Crystal & Space group & Case & Theory & Result \\
\hline
2H-AlN & - & O_N-Hf_Al, -1 charge state, S = 1/2, symmetry close to Cs & PBEsol on HSE06 geometries & total aluminum spin population 0.34 electrons; total hafnium spin population 0.37 electrons; total nitrogen spin population 0.26 electrons; total oxygen spin population 0.02 electrons \\
alpha-Al2O3 & R-3c & La on Al's site next to Y on Al's site, charge -1, spin 1/2, about C1 symmetry & r2SCAN on HSE06 geometries & total aluminum spin population 0.09 electrons; total lanthanum spin population 0.24 electrons; total oxygen spin population 0.37 electrons; total yttrium spin population 0.30 electrons \\